Within DFT (PBEsol), SrPt2GaAl (I-4m2) is found to have a lowest Γ-point phonon frequency excluding acoustic modes (imaginary reported as negative) of 93.14 cm^-1, a phonon-limited in-plane resistivity ρab at 300 K of 10.05 micro-ohm cm, a phonon contribution to the c-axis resistivity at 300 K of 19.67 micro-ohm cm, an EPC constant λ of 0.377 and an average distance an electron travels between collisions at 300 K of 9.756 nm. Within SevenNet-l3i5+D3(BJ) (machine-learned potential), CaCd2ZnTe4 (R3m) is found to have a lowest Γ-point phonon frequency excluding acoustic modes (imaginary reported as negative) of 13.31 cm^-1. Within HSE06 hybrid DFT, ScZrV2P2 (I4mm) is found to have a lowest Γ-point phonon frequency excluding acoustic modes (imaginary reported as negative) of 178.0 cm^-1. HfSn2Te6 (P-3m1) was studied in r2SCAN+D3(BJ), where its lowest Γ-point phonon frequency excluding acoustic modes (imaginary reported as negative) equals 14.47 cm^-1. TaAu (Cmme) (at 10 GPa) was studied in MACE-MPA-0 (machine-learned potential) (remark: doubtful: it relaxed to a cell whose proportions differ from the given one's by over 8%), where its lowest Γ-point phonon frequency excluding acoustic modes (imaginary reported as negative) equals 47.17 cm^-1. Within r2SCAN+D3(BJ), Sr2SnI6 (C2/m) (-1.5% biaxial strain in the (001) plane) is found to have a lowest Γ-point phonon frequency excluding acoustic modes (imaginary reported as negative) of 21.00 cm^-1. Al5P3Bi2 (R3m) was studied in r2SCAN meta-GGA, where its lowest Γ-point phonon frequency excluding acoustic modes (imaginary reported as negative) equals 30.05 cm^-1. ZrRuBr6 (P31m) was studied in rVV10, where its lowest Γ-point phonon frequency excluding acoustic modes (imaginary reported as negative) equals 47.89 cm^-1.